| Compound | Space group | Case | Method | Remark | Result |
|---|---|---|---|---|---|
| amorphous indium gallium zinc oxide with an atomic ratio of In:Ga:Zn = 1:3:2 | - | O atom (bonded to 3 Ga; to 3 Ga and 1 Zn without the defect; 2.51 Å from the defect) at interstitial H (charge -1; as H on metal; nearest metals Zn at 1.6 Å, Ga at 1.8 Å, Zn at 2.8 Å, Zn at 2.9 Å and Ga at 2.9 Å) | LAK on r²SCAN geometries | such values missed their lab check; a learned potential made the glass; usually not the lowest form at this charge | ¹⁷O QCC (C_Q) 5.06 MHz |
| amorphous indium gallium zinc oxide with an atomic ratio of In:Ga:Zn = 2:1:2 | - | O atom (bonded to 1 In and 2 Ga; 3.79 Å from the defect) at interstitial H (charge -1; as H on metal; nearest metals Zn at 1.7 Å, Zn at 1.7 Å, In at 2.7 Å, In at 3.2 Å and Zn at 3.4 Å) | LAK on r²SCAN geometries | such values missed their lab check; a learned potential made the glass; usually not the lowest form at this charge | ¹⁷O QCC (C_Q) 4.81 MHz |
| InGaZnO₄ (amorphous, low density, 4.75 g/cm³) | - | O atom (bonded to 1 In, 1 Ga and 1 Zn; 2.66 Å from the defect) at an O vacancy holding one H (charge -1; as H on metal; the missing O was bonded to 2 In and 1 Ga; nearest metals Ga at 1.9 Å, In at 2.0 Å, In at 2.2 Å, Zn at 3.3 Å and Zn at 3.4 Å) | DFT-r2SCAN | such values missed their lab check; a learned potential made the glass; the structure isn't a minimum in HSE06; metals trap two of the electrons, and in HSE06 such forms are almost never as stable as charge +1 | ¹⁷O QCC (C_Q) 5.43 MHz; asymmetry ηQ of the quadrupole coupling tensor 0.29 |
| La4B4Cl5 | C2/m | r2SCAN structure, axes b < c < a | r²SCAN + Boltzmann transport with a constant mean free path | this method missed its lab check; may not be converged; so anisotropic that a polycrystal's value can lie far from the mean; numerically unsure, as it hardly conducts in one direction | 295 K ordinary Hall coeff. (low field, avg. over directions, − for electrons, + for holes) 162 ×10⁻¹⁰ m³/C |
| first transition state for cleavage of the Ge–O bond in the GeO₂ cluster model Ge(OH)F₂-OGe(OH)₃ by HF₂⁻ in aqueous solution | - | 3 further explicit waters, etchant at 1 mol/L, associative path; at this point: Ge-F forms and H transfer | ωB97M-V/SMD//B3LYP-D4 | - | Wiberg bond index of the Ge–O bond to the leaving group 0.79; IAO charge on the central Ge atom 1.88 e; IAO charge q(O) of the leaving atom -0.92 e; Wiberg bond index of the forming Ge–F bond 0.06 |
| interstitial oxygen in amorphous indium gallium oxide (In:Ga = 1:5) | - | at a site where it rests at charge 0 as a peroxide ion, with O bonded to Ga at 1.88 Å, In at 2.13 Å, and O bonded to Ga at 1.86 Å, Fermi level at the conduction band minimum, against ½O2 | HSE06 (relaxed in HSE06) | a learned potential made the glass; not checked against measurements, and a related check on crystals missed; one site in one model | E_form, charge state 0 1.01 eV; E_form, charge state -1 0.06 eV |
| AlMe2Cl adsorbed on a free monolayer of MoSe2 | - | intact molecule, surface coverage 0.66 nm^-2 | HSE06-D3//r²SCAN+rVV10 | not checked against measurements | adsorption energy relative to half a free dimethylaluminum chloride molecule, [AlMe2Cl]2 -0.17 eV |
| GaMe3 adsorbed on aminated monoclinic HfO2(001), with 3.8 bridging NH2 and 3.8 bridging OH per nm² | - | coverage 0.95 per nm², intact | r²SCAN+rVV10 | the surface is metastable, as it has a lower form | adsorbate charge state from Bader charge analysis (net charge, electron gain negative) -0.06 e; ΔE_vac on adsorption 0.67 eV |
| elementary step Co(CH₂CHCH₂)* + H* → Co* + CH₃CHCH₂* on CoSi₂(111) with Si termination | - | - | harmonic transition-state theory on rev-vdW-DF2 | this method missed its lab check on barriers; the saddle is only one stage's, and another may be higher; DFT didn't follow the whole path | log10 of the forward rate constant in site⁻¹ s⁻¹ at 200 °C and unit coverages -2.0; log10 of the forward rate constant in site⁻¹ s⁻¹ at 300 °C and unit coverages 0.4; log10 of the forward rate constant in site⁻¹ s⁻¹ at 400 °C and unit coverages 2.2; log10(k_rev/s⁻¹) at 300 °C, per site at unit coverages 7.1 |
| an isolated pair of neutral Cl and Ni atoms | - | lowest electronic state found | scalar-relativistic r²SCAN | - | ε_HOMO(R = 1.8 Å) -5.00 eV |
| the gas-phase reaction PbEt2 → PbHEt + C2H4 | - | - | r²SCAN-D4//PBE0-D3(BJ) | not checked against measurements | heat of reaction at 298 K (ΔH, negative if exothermic) 107.6 kJ mol⁻¹ |
| gaseous AuMe3(py) | - | py: pyridine | ωB97M-V//PBE0-D3(BJ) | - | ground-state multiplicity 1 |
| bare Ru(0001) | - | C atom (in C14H17Ru; bonded to 3 C and Ru; C-C 1.44 to 1.50 Å, C-Ru 2.18 Å) of the adsorbed product of the step Ru(EtCp)2 → C14H17Ru* + H* (Ru(EtCp)2 dissociates at a C-H bond of an ethyl's CH3), coverage 0.99 per nm² | r²SCAN ΔSCF on r²SCAN+rVV10 geometries | its lab check passed, but had no case like this; the product may have lower forms | C 1s XPS peak position on a Fermi-referenced binding-energy scale calibrated with one measured line 285.36 eV |
| half-Heusler SnAuMg | - | - | DFT-PBEsol | not checked against measurements | ρλ at constant λ 12.1 ×10⁻¹⁶ Ω m² |
| bare Si0.5Ge0.5(100), with buckled dimers (p(2×2)) | - | methylsilane adsorbed, 1.22 nm² cell | r²SCAN+rVV10 | one random arrangement of the alloy | d(H_ads–Si_surf), shortest 1.76 Å; maximum Si-H bond elongation upon adsorption 5 % |
| Ga-substituted wurtzite Al₀.₇₅Sc₀.₂₅N (16.7% cation-site substitution) | - | (0001)-oriented film at +2% biaxial strain, single Al₂₈Sc₁₂Ga₈N₄₈ special quasirandom structure | HSE06 on r²SCAN+rVV10 geometries | this method missed its lab check | calculated band gap (counting any defect levels) 4.40 eV |
| dissociative electron ionisation of an isolated LaH molecule into La⁺, neutral H and 2 outgoing electrons | - | - | PBE0-D3(BJ)//ωB97X-D3(BJ) | not checked against measurements; an atom's spin-orbit lowering may be too small | thermodynamic energy threshold E_thr at 0 K 8.11 eV |
| aqueous-phase complex formation step [NiF(H₂O)₅]⁺ + F⁻ ⇄ [NiF₂(H₂O)₄] + H₂O | - | - | LC-ωPBE-D3(BJ)/SMD//B3LYP-D4 with no outer waters | the same calculation in ωB97M-V/SMD missed its lab check; the method's mean absolute error on like measurements is 8.8 log units | base-10 logarithm of the binding constant K at 25 °C 9.6 |
| amorphous indium gallium zinc oxide with an atomic ratio of In:Ga:Zn = 10:1:1 | - | In atom (neighbours O at 2.12, 2.14, 2.16, 2.18 and 2.63 Å; H at 1.92 Å; nearest metal Ga at 3.11 Å; 1.92 Å from the defect) at interstitial H (charge -1; as H on metal; nearest metals In at 1.9 Å, In at 2.0 Å, Ga at 2.8 Å, Ga at 3.0 Å and In at 3.1 Å) | DFT-r2SCAN | such values missed their lab check, which had only other elements; a learned potential made the glass; usually not the lowest form at this charge | ¹¹⁵In quadrupolar coupling constant C_Q -179 MHz; asymmetry ηQ of the quadrupole coupling tensor 0.49 |
| regular Si-O bonding site near the all-amorphous interface of SiO₂ on InGaZnO₄ | - | 0.4 Å into the amorphous InGaZnO4 from interface 1, total charge 0, reaction: Si-O + H2S → Si-SH + H-O | r²SCAN+rVV10 | one path at one site in one model; not checked against measurements | EIS relative to neutral site + H₂S(g) 0.40 eV; energy of the transition state with respect to the neutral site plus free H₂S 4.03 eV; formation energy of the final state from the neutral site and gas-phase H₂S 1.81 eV |
| La-substituted wurtzite GaN (33.3% cation-site substitution) | - | 0 GPa, Ga₃₂La₁₆N₄₈ quasirandom supercell, single configuration, one polar domain | DFT-HSE06 | the same calculation in r2SCAN+rVV10 missed its lab check | piezo coefficient d33 11.2 pm/V; piezo coefficient d31 -7.1 pm/V; piezo coefficient d15 -14.9 pm/V; thin-film piezoelectric coefficient d33,f along c, substrate-clamped 4.56 pm/V |
| BPSG with an atomic ratio B:P:Si = 3:2:14 (modeled as Si₂₈B₆P₄O₇₅) | - | reaction B-O + NH3 → B-NH2 + H-O of one molecule with one B-O bond, at the top of the reaction barrier for one typical bond of 1.35 Å, first shell of 3 O around the attacked B and 1 B + 1 Si around the departing O, whose bond angle is 149° | r²SCAN+rVV10 | the glass is a bond-switching model | Bader effective charge of the B being attacked 2.40 e; leaving O Bader charge -1.50 e; Bader effective charge of the N atom originating from the molecule -1.51 e; Bader charge on the transferred H atom 0.61 e |
| t-zirconia | - | interstitial palladium | DFT-r2SCAN | - | palladium Bader net charge at a total defect charge of +4 1.36 e; palladium Bader net charge at a total defect charge of +1 0.51 e; palladium Bader net charge at a total defect charge of 0 0.14 e |
| Ce-doped m-Hf₀.₅Zr₀.₅O₂ (P21/c), 6.25 cat% Ce | - | coherent with the (111) plane of the polar phase at +2% biaxial strain, in its own most stable orientation, one SQS supercell (Hf₁₅Zr₁₅Ce₂O₆₄) | r²SCAN+rVV10 | - | cell volume normalised by the number of cation sites 34.04 Å³; average in-plane stress (positive = tensile, negative = compressive) -1.8 GPa |
| Σ79 (10 7 3)[-111] symmetric tilt grain boundary in bcc W | - | - | PBEsol + Landauer transport | the same calculation in r2SCAN missed its lab check | area-normalized resistance 1.20 fΩ m²; mean reflection coefficient for electrons 52.2 %; Landauer conductance divided by cross-sectional area 0.4362 ×10¹⁵ S/m² |
| the reaction NH* + O* → OH* + N* on Co(0001) | - | - | RPBE//rev-vdW-DF2 | - | activation barrier with respect to the separately adsorbed reactants 1.46 eV |
| bromine–rhodium neutral-atom pair in isolation | - | zero of energy at infinitely separated atoms, lowest electronic state obtained | scalar-relativistic MP2 | not checked against measurements | energy relative to the separated atoms at R = 0.45 Å 3267.6 eV; energy relative to the separated atoms at R = 0.5 Å 2321.9 eV; energy relative to the separated atoms at R = 0.6 Å 1262.4 eV; energy relative to the separated atoms at R = 0.7 Å 747.1 eV; energy relative to the separated atoms at R = 0.8 Å 461.4 eV; energy relative to the separated atoms at R = 0.9 Å 287.6 eV |
| gas-phase reaction MoO2I2 → MoOI2 + O | - | - | a collision-limit estimate on PBE0-D3(BJ) | not checked against measurements | log10 of an upper bound on the high-pressure rate constant in s⁻¹ at 200 °C -44.2; log10 of an upper bound on the high-pressure rate constant in s⁻¹ at 300 °C -33.4; log10 of an upper bound on the high-pressure rate constant in s⁻¹ at 400 °C -25.8 |
| the reaction Rh(CH3NC(CH2)NCH3)(CO)2* → Rh(CO)2* + CH3NC(CH2)NCH3* on Si-terminated MnP-type RhSi(011) (axes b < a < c) | - | - | RPBE//rev-vdW-DF2 | this method puts whole depositions too far uphill | reaction energy with each species adsorbed separately -0.30 eV |
| 4H-silicon carbide | - | substitutional phosphorus on the silicon site neighboring substitutional boron on the carbon site, ground-state structure at each charge state q | DFT-HSE06 | not checked against measurements | lowest principal elastic dipole moment at charge 0 (positive sign: defect expands the lattice) 3.3 eV; second-largest principal component of the elastic dipole tensor for charge state 0 (positive if the defect expands the lattice) 3.3 eV; largest eigenvalue of the defect force-dipole tensor at charge 0 (positive when the defect expands the lattice) 3.6 eV |
| amorphous indium gallium zinc oxide with an atomic ratio of In:Ga:Zn = 2:1:1 | - | O atom (bonded to 1 In and 3 Zn at 1.92 to 2.13 Å), no defects, quench #7 | DFT-r2SCAN | such values missed their lab check; a learned potential made the glass | ¹⁷O QCC (C_Q) -2.64 MHz; asymmetry ηQ of the quadrupole coupling tensor 0.45 |
| 1,3-dimethylimidazol-2-ylidene adsorbed on TiN(111), with a full layer of O in the places of the next N | - | intact molecule, surface coverage 1.08 nm^-2 | rev-vdW-DF2 | not checked against measurements; an idealized termination; a bond of the surface opens | adsorption energy, defined as E(adsorbate/surface) − E(surface) − E(free adsorbate) -1.70 eV |